{"compound": "bare W(110)", "system": "surface W atom (bonded to 10 W, and to Sn of the adsorbate; level with the adsorbate-free surface's top heavy atom) beside intact adsorbed Sn(NMe2)4, coverage 0.88 per nm²", "method": "r2SCAN+rVV10", "remark": "at best metastable, as a reacted form is lower", "shortest W–W bond [Å]": 2.65, "length of the longest tungsten–tungsten bond [Å]": 3.22, "d(W–Sn_ads) [Å]": 3.40}